Computed values

With optB88-vdW//rev-vdW-DF2, we obtain for the reaction Ni(CO)4(g) + 2 Al(CH3)2Cl(g) → NiAl(s) + Al(CH3)Cl2(g) + 4 CO(g) + 3 CH3(g) (remark: this method missed its lab check, putting depositions too far uphill) an electronic reaction energy of 7.04 eV, a reaction free energy with each gas at 1 bar (200 °C) of 3.44 eV, a reaction free energy with each gas at 1 bar (300 °C) of 2.79 eV and a reaction free energy with each gas at 1 bar (400 °C) of 2.14 eV.

With optB88-vdW//rev-vdW-DF2, we obtain for the reaction MoF6(g) + 3/2 N2H4(g) → MoN(s) + N2(g) + 6 HF(g) (remark: this method missed its lab check, putting depositions too far uphill) an electronic reaction energy of 0.22 eV, a reaction free energy with each gas at 1 bar (200 °C) of -3.06 eV, a reaction free energy with each gas at 1 bar (300 °C) of -3.66 eV and a reaction free energy with each gas at 1 bar (400 °C) of -4.28 eV.

Calculations on the reaction Ti(CH3)2Cp2(g) + 2 SiHCl3(g) + 18 H2(g) → TiSi2(s) + 12 CH4(g) + 6 HCl(g) with RPBE//rev-vdW-DF2 (remark: this method missed its lab check, putting depositions too far uphill) yield an electronic reaction energy of -10.61 eV, a reaction free energy with each gas at 1 bar (200 °C) of -7.31 eV, a reaction free energy with each gas at 1 bar (300 °C) of -7.11 eV and a reaction free energy with each gas at 1 bar (400 °C) of -6.86 eV.

With RPBE//rev-vdW-DF2, we obtain for the reaction Cu(dmap)2(g) + 2 [Al(CH3)2Cl]2(g) → Cu(s) + 2 Al(dmap)(CH3)2(g) + 2 Al(CH3)Cl2(g) + 2 CH3(g) (dmap: 1-dimethylamino-2-propoxide) (remark: this method missed its lab check, putting depositions too far uphill) an electronic reaction energy of 1.28 eV, a reaction free energy with each gas at 1 bar (200 °C) of -1.17 eV, a reaction free energy with each gas at 1 bar (300 °C) of -1.62 eV and a reaction free energy with each gas at 1 bar (400 °C) of -2.07 eV.

With r2SCAN+rVV10//rev-vdW-DF2, we obtain for the reaction Co(Me-amd)2(g) + 1/2 CH3OH(g) → Co(s) + 4 HCN(g) + 1/2 CO(g) + 4 CH4(g) (Me-amd: N,N'-dimethylacetamidinate) (remark: this method missed its lab check, putting depositions too far uphill) an electronic reaction energy of 3.40 eV, a reaction free energy with each gas at 1 bar (200 °C) of -1.98 eV, a reaction free energy with each gas at 1 bar (300 °C) of -2.97 eV and a reaction free energy with each gas at 1 bar (400 °C) of -3.94 eV.